First-principles data

1. TaPd2Cu [I4/mmm]: DFT (r2SCAN) Ta 5d electron count per atom (filled states) 3.9, centre of gravity of the occupied Ta 5d states with respect to the Fermi energy -3.35 eV, Pd 4d electron count per atom (filled states) 9.2, centre of gravity of the occupied Pd 4d states with respect to the Fermi energy -4.30 eV, Cu 3d electron count per atom (filled states) 9.7, centre of gravity of the occupied Cu 3d states with respect to the Fermi energy -3.43 eV